Computed values

Crystal	Space group	Method	Calculated VBM–CBM gap [eV]
ZrNbTi2Si4	Pmmm	BLYP	0.00